First-principles data

We ran PBEsol on a neutral vacant tellurium site (Va(Te)) (next to 3 Pb) in a sheet of ZnPbTe2 (36-atom cell) (remark: doubtful) and found that its E_vac − E_CBM is 4.53 eV.